Simulation summary

1. monoclinic (P21/c) Hf0.5Zr0.5O2 with N on 3.12% of the anion sites and compensating vacancies on 1.56% of the O sites, clamped to the polar phase's (001) plane at +2% biaxial strain, in its own lowest orientation, one quasi-random Hf16Zr16O61N2 cell: r²SCAN+rVV10 mean Bader charge of Hf 2.70 e, mean Bader charge of Zr 2.67 e, mean Bader charge of O -1.35 e, mean Bader charge of N -1.74 e
2. cubic BAs (space group F$\bar{4}$3m, No. 216), point defect Sb$_\text{B}$, defect charge +1, spin magnetic moment 1 μ$_{B}$: PBEsol (partly with r²SCAN force constants) + T-matrix (remark: not checked against measurements; leaves out scattering by the defect's spin or reorientation; from a small supercell, whose images affect the defect strongly) resonant phonon-scattering frequency 1.8 THz
3. low-density amorphous InGaZnO$_{4}$ (5.24 g/cm³), In atom (bonded to 5 O at 2.06 to 2.24 Å), quenched, defect-free, sample ID 7: r²SCAN with semicore states (remark: such values missed their lab check, which had only other elements; a learned potential made the glass) quadrupole coupling C_Q of ¹¹⁵In 263 MHz
4. gas-phase protolysis Ru(CH3)Cp(CO)2 + CH3OH → Ru(CH3O)Cp(CO)2 + CH4: ωB97M-V//ωB97X-D3(BJ) (remark: this method missed its lab check on activation energies) activation enthalpy at 298 K (from separated reactants, singlet path) 207.7 kJ/mol
5. C2H6 adsorbed on Si(100)-(2×1), with one H on each dimer atom, coverage 0.85 per nm², intact: r²SCAN+rVV10 (remark: not checked against measurements) adsorption energy (negative if bound) -0.18 eV
6. one H substituting for O in amorphous In$_{2}$O$_{3}$, mean of 10 sites, each with 4 In nearest neighbours: HSE06 (remark: a learned potential made the glass; not checked against measurements) reaction energy per H of filling the vacancy from H2 gas (negative if favourable) (charge 0 when empty and +1 when filled, Fermi level at the conduction band minimum) -0.75 eV
7. polar dissociation of an isolated PFCl molecule to PCl⁺ and F⁻ by electron impact: CCSD(T)//ωB97X-D3(BJ) (remark: not checked against measurements) thermochemical threshold energy at 0 K 10.62 eV
8. CdF2(111), reaction Cd* + 2 F* + 2 Hhfac(g) → Cd vacancy + Cd(hfac)2(g) + 2 HF(g) at a top Cd atom (originally bonded to 7 F), 1.50 nm² cell: r²SCAN+rVV10 (remark: this method missed its lab check on which materials etch) overall reaction energy per atom removed 3.61 eV
9. freestanding (101)-oriented tetragonal ZrO$_{2}$ (P42/nmc) thin film with a thickness of 5 cation layers, planes indexed using lattice constants 3.6, 3.6, 5.2 Å, surface oxygen replaced by NH, 2 on each face of the 45 Å² cell: one-shot HSE06 on r²SCAN+rVV10 orbitals and geometries (remark: not checked against measurements; sensitive to the arrangement of H; the k-mesh can miss a band edge) ionisation energy (mean of both faces) 6.08 eV, electron affinity (mean of both faces) 1.54 eV, calculated band gap (counting any surface states) 4.5 eV
10. gaseous YBr3⁺, doublet, cation of: yttrium tribromide: ωB97X-D3(BJ) harmonic wavenumber (mode 1 of 6 in ascending order) 40 cm-1, harmonic wavenumber (mode 2 of 6 in ascending order) 45 cm-1, harmonic wavenumber (mode 3 of 6 in ascending order) 141 cm-1, harmonic wavenumber (mode 4 of 6 in ascending order) 199 cm-1, harmonic wavenumber (mode 5 of 6 in ascending order) 265 cm-1, harmonic wavenumber (mode 6 of 6 in ascending order) 331 cm-1
11. Al–I bond cleavage in Al(CH$_{3}$CH(CH$_{2}$)CH$_{3}$)3I* to give Al(CH$_{3}$CH(CH$_{2}$)CH$_{3}$)3* and I* on the Al-terminated (110) surface of Al$_{3}$Ti: r²SCAN+rVV10//rev-vdW-DF2 (remark: the same calculation in rev-vdW-DF2 missed its lab check; no saddle was found on the path) energy of the proposed path's top above the adsorbed reactant 0.25 eV
12. gaseous MoCpCl(CO)3, name: tricarbonylchloro(cyclopentadienyl)molybdenum: ωB97X-D3(BJ) shortest Mo-C distance (center to ligand) 1.991 Å, longest Mo-C distance (center to ligand) 2.377 Å, Mo-Cl distance 2.476 Å, smallest C-Mo-C angle 79 degrees, largest C-Mo-C angle 110 degrees, smallest C-Mo-Cl angle 76 degrees
13. zinc-blende GaP, point defect F$_\text{P}$, defect charge +2, F in a relaxed off-site position, scattering by free carriers excluded, 1e20 defects per cm³: PBEsol (partly with r²SCAN force constants) + T-matrix and Boltzmann transport (remark: the same calculation in r2SCAN missed its lab check on dopants that give free carriers) lattice thermal conductivity at 300 K (with only the defect's mass change) 93.9 W/(m K)
14. bare Mo(110) slab, MoO2Cl2 adsorbed on a full inhibitor layer of aniline (bound by aniline → C6H6N* + ½ H2; 2.6 per nm²), less one molecule per cell,, cell footprint 1.54 nm², gas pressure set to 10 Pa: transition-state theory on optB88-vdW//r²SCAN+rVV10 (remark: not checked against measurements; with estimated vibrations) log10 of the equilibrium fractional coverage by the intact molecule, ignoring reactions (400 °C) 0.0
15. ScAl$_{3}$ (space group Pm$\bar{3}$m, No. 221), point defect Ti$_\text{Sc}$: r²SCAN + defect scattering theory (remark: not checked against measurements) residual resistivity in the dilute limit 2.37 μΩ cm per at.%
16. reaction Ru(cymene)* → Ru* + cymene* on Ru(10-11), cymene: p-cymene: harmonic transition-state theory on r²SCAN+rVV10//rev-vdW-DF2 (remark: the same calculation in rev-vdW-DF2 missed its lab check on barriers; the path may rise further; only an estimate, as no saddle converged) log10 of the forward rate constant in s⁻¹ (200 °C) 1.4, log10 of the forward rate constant in s⁻¹ (300 °C) 3.5, log10 of the forward rate constant in s⁻¹ (400 °C) 4.9, log10 of the backward rate constant in s⁻¹ (300 °C, per site at unit coverages) 0.2